DFT results

When Sr2ZrTiO6 (space group Pmm2) is calculated with PBE0+D3(BJ), the theoretical bandgap is 4.93 eV. When YScN2 (space group P4/mmm) is calculated with PET-MAD-S 1.6 (machine-learned potential), the lowest ω_opt(Γ) (< 0 if imaginary) is 36.69 cm⁻¹. When LiAu3O2 (space group R-3m) is calculated with GGA-PBEsol, the ρ_calc is 11.02 g/cm^3, the avg. NN distance r_NN is 1.927 Å, the cell length a is 6.591 Å, the length of lattice vector c is 7.569 Å and the mean Au-site bond distance (CN = 2) is 2.025 Å. When B1 cesium hydride is calculated with GGA-PBEsol, the G_VRH is 7.49 GPa, the isotropic Young's modulus in the Voigt–Reuss–Hill (VRH) scheme is 18.02 GPa, the c11 is 26.25 GPa, the c12 is 2.01 GPa and the c44 is 5.37 GPa.